AlIn$_3$P$_2$AsSb (P1), +1% uniaxial strain along [010] | HSE06 | calculated VBM–CBM gap 1.2 eV